DFT results

Within SevenNet-0 (machine-learned potential), orthorhombic BaSrZn2O4 (Amm2, No. 38) (remark: doubtful: the cell and its end members may not have kept one structure) is found to have an energy of mixing from BaZnO2 and SrZnO2 in the Cmcm structure of 9.990 meV/atom.